crystal & symmetry & case & theory & remark & result \\
\hline
ordered Hf$_{0.5}$Zr$_{0.5}$O$_2$ & Pc & W$_{\mathrm{Hf}}$-La$_{\mathrm{Zr}}$, polar orthorhombic phase, Hf and Zr in alternate (001) planes, charge +1, atom: W with 7 O at 1.84 to 2.28 Å, part of the defect & PBEsol ΔSCF on r²SCAN geometries & such values missed their lab check, which had only other elements & core-level W 4f binding-energy shift (relative to W on Hf's site at charge +2) -0.22 eV \\
W(001)/o-Hf$_{0.5}$Zr$_{0.5}$O$_2$/W(001) capacitor with an excess of 6.0 O/nm² & - & W atom (bonded to 1 O at 2.29 Å and 11 W at 2.72 to 3.32 Å; 2.9 Å from the defect's centre; 1.4 Å into the electrode from the electrode's outer plane that the polarization points towards) at a W vacancy (in the electrode's outer plane that the polarization points towards) in a stack & LAK ΔSCF on r²SCAN geometries & atoms' shifts narrowly missed their lab check; one small model of the interface; the stack has a lower, rebuilt form; includes a wider rearrangement of the stack; atoms move off their sites & core-level W 4f binding-energy shift (relative to the same atom without the defect) 0.37 eV \\